Calculations on a neutral vacant Rh site in rhombohedral Ca2IrRh3 (space group R-3m) (24-atom cell, from the pure elements) with revTPSS (remark: doubtful: it includes the strain energy of another functional's geometry) yield a formation energy of 1.66 eV.

With GGA-PBEsol, we obtain for a neutral vacant Si site (site 4 of 5) in trigonal HfCo2NiSi5 (space group P3m1) (36-atom cell, from the pure elements) a formation energy of 2.82 eV.

With OFR2, we obtain for a neutral vacant Nb site in rhombohedral ordered Ta1.5Nb1.5Pt (space group R32) (32-atom cell, from the pure elements) (remark: doubtful: it includes the strain energy of another functional's geometry) a formation energy of 2.45 eV.

With GGA-PBEsol, we obtain for the neutral Si self-interstitial in tetragonal dimagnesium silicate (Mg2SiO4) (space group I-42d) (56-atom cell, from the pure elements) a formation energy of 5.62 eV.